crystal; symmetry; theory; result
SnBiLaO6; No. 163; r2SCAN meta-GGA; "mean on site force constant (La) 138 N/m; mean on site force constant (Bi) 491 N/m; mean on site force constant (Sn) 414 N/m; mean on site force constant (O) 181 N/m"
NZP-type SrTi4P6O24; -; r2SCAN meta-GGA; "mean on site force constant (Sr) 95 N/m; mean on site force constant (Ti) 390 N/m; mean on site force constant (P) 979 N/m; mean on site force constant (O) 350 N/m"
GaYSr2S5; No. 36; r2SCAN meta-GGA; "mean on site force constant (Sr) 71 N/m; mean on site force constant (Y) 149 N/m; mean on site force constant (Ga) 171 N/m; mean on site force constant (S) 108 N/m"
IrCa3SrO6; No. 5; r2SCAN meta-GGA; "mean on site force constant (Sr) 135 N/m; mean on site force constant (Ca) 123 N/m; mean on site force constant (Ir) 625 N/m; mean on site force constant (O) 154 N/m"